HSE run on Lu4TiSn3O14 in #166 finished: calculated electronic band gap = 4.60 eV
r2SCAN+rVV10 run on LiBi3S5(0 0 1) slab in #12, different surface termination (remark: may be polar) finished: surface energy γ = 0.54 J m⁻²